Calculated properties

r2SCAN gives SnAgSe₂ (space group R-3m, #166) an Ag 4d PDOS per atom integrated over occupied states of 9.8, a normalized first moment of the occupied Ag 4d projected density of states about E_F of -4.07 eV, a Sn 5s PDOS per atom integrated over occupied states of 1.7, a normalized first moment of the occupied Sn 5s projected density of states about E_F of -6.57 eV, a Sn 5p PDOS per atom integrated over occupied states of 1.9 and a Se 4p PDOS per atom integrated over occupied states of 4.6.
r2SCAN gives GaAuBa₄ (space group C2/c, #15) a Ba 5p PDOS per atom integrated over occupied states of 6.0, a normalized first moment of the occupied Ba 5p projected density of states about E_F of -14.45 eV, an Au 5d PDOS per atom integrated over occupied states of 9.8, a normalized first moment of the occupied Au 5d projected density of states about E_F of -4.64 eV, a Ga 4s PDOS per atom integrated over occupied states of 1.7 and a normalized first moment of the occupied Ga 4s projected density of states about E_F of -5.43 eV.
r2SCAN gives Au₄AgMg₃ (space group P4/mmm, #123) a density of states at the Fermi level with spin-orbit coupling of 0.26 per eV per atom.
r²SCAN+U+rVV10 gives CrIn₂Cl₄ (space group I4/mmm, #139) a free-carrier plasma frequency of 1.62 eV, an RMS Fermi velocity of 5.16 ×10⁵ m/s, a figure of merit ρ_0λ of 101 ×10⁻¹⁶ Ω m², a plasma frequency along the direction where it is lowest of 0.20 eV, a maximum Drude plasma frequency of 1.98 eV and a ρ × λ (best axis) of 67.8 ×10⁻¹⁶ Ω m².
r2SCAN predicts that Cr5Se6S2 (space group P-3m1) has a shear modulus of 37.0 GPa, an E-modulus of 91.2 GPa, a Poisson ratio of 0.23, a mass density of 5.13 g/cm3, a bulk modulus under hydrostatic loading of 54.6 GPa and an elastic anisotropy (universal index) of 0.32.
r²SCAN shifted to the HSE06 gap gives SnGaSrH (space group P3m1, #156) a n_⊥c (λ = 589 nm) of 4.97 and a c-axis refractive index at 589 nm of 3.96.
r2SCAN gives the 237Np Mössbauer spectrum of Rb₂Np₃O₁₄Te₂ (space group P-1, #2) a ⟨δ⟩ relative to NpAl₂ of -50 mm/s.
r2SCAN gives Sc2CoNi (space group P4/mmm) a volume-normalized absorption cross section of a small nanosphere in water (400–700 nm) of 16 μm²/μm³ and a volume-normalized absorption cross section of a small nanosphere in water (700–1350 nm) of 8.5 μm²/μm³.
r2SCAN predicts that AlCuPdMg₃Y₃ (space group P-6, #174) has a Pd-site V_zz of 10.5 ×10²¹ V/m², a Pd quadrupolar asymmetry parameter η_Q of 0.00, an absolute value of the nuclear quadrupole coupling constant of palladium of 167 MHz, a highest nuclear quadrupole resonance frequency of palladium of 50.1 MHz, a Cu-site V_zz of 1.53 ×10²¹ V/m² and a Cu quadrupolar asymmetry parameter η_Q of 0.00.
r²SCAN+rVV10 gives SnKCs₂Br₆ (space group I4/m, #87) an average volume per atom of 38.4 A^3/atom.
r2SCAN gives AlCaSr₂ (space group P4/mmm, #123) a d_NN(Sr–Al) of 3.41 Å and a shortest Ca–Ca distance of 3.99 Å.
r2SCAN gives PdNiLa₂ (space group Amm2, #38) a d_NN(Ni–Pd) of 2.89 Å, a d_NN(La–Ni) of 3.05 Å and a d_NN(La–Pd) of 3.05 Å.
r2SCAN predicts that Sm-type Dy (remark: 4f moments left out) has a slope of ln(magnetic moment) vs. ln(volume) of 1.04 and a bulk modulus under hydrostatic loading of 41.0 GPa. Experiment gives Dy (P63/mmc) a bulk modulus of 39 GPa (isothermal).
r2SCAN predicts that RhKCs₂H₆ (space group Fm-3m, #225) has a heat of formation of -0.39 eV atom⁻¹.
r2SCAN predicts that Pd₄AcEu (space group F-43m, #216) has an unscreened Drude ħω_p of 3.57 eV, a lowest plasmon frequency of 9.32 eV, a plasmonic figure of merit −ε′/ε″ at 633 nm of 0.06, an opaque-surface solar absorptance α_sol of 44 %, a luminous transmittance T_lum for a 10 nm thin film of 25 % and an interband ε_2 averaged over 800–2500 nm of 28.
r²SCAN + spin-orbit coupling predicts that Ag3BiTe3 (space group R-3) has a VB spin splitting of 0.00 meV, a spin-splitting parameter α of the valence band of 0.00 eV Å, a conduction-band spin splitting of 0.00 meV and a coefficient α of the linear-in-k spin splitting in the conduction band of 0.00 eV Å.
r2SCAN predicts that IrV₂Nb (space group P4₂/mmc, #131) has a computed band gap with SOC of 0.00 eV.
r2SCAN predicts that Pd₅SrSb₃ (space group Cmcm, #63) has a CIE 1976 lightness of 78, a CIE a* of 1, a b* value of 8 and a CIELAB chroma C* of 8.
r2SCAN gives ThTl₂Li₂S₄ (space group C2/m, #12) a m_e* (21° from [101]) of 0.35 mₑ, a m_e* along b of 0.55 mₑ and a m_e* (18° from [10−1]) of 2.1 mₑ.
r2SCAN predicts that TiNiPd2Pt2 (space group Pmc21) has a magnetic moment per atom of 0.08 Bohr magnetons per atom.
r²SCAN + spin-orbit coupling gives BiSr₄SbBr₂ (space group P2/m, #10) a VB spin splitting of 0.00 meV, a spin-splitting parameter α of the valence band of 0.00 eV Å, a conduction-band spin splitting of 0.00 meV and a coefficient α of the linear-in-k spin splitting in the conduction band of 0.00 eV Å.
r2SCAN gives PtRu₆V₅ (space group Immm, #71) a real part of the dielectric constant at a wavelength of 633 nm of 8.7 and an imaginary relative permittivity (2nk) at 633 nm of 48.
r2SCAN predicts that Au₄Ag₃Pt (space group I4/mmm, #139) has an avg. Bader charge (Pt) of -0.21 e, an avg. Bader charge (Ag) of 0.26 e and an avg. Bader charge (Au) of -0.14 e.
r2SCAN predicts that TcCaF₆ (space group R-3, #148) has an average volume per atom of 16.0 A^3/atom.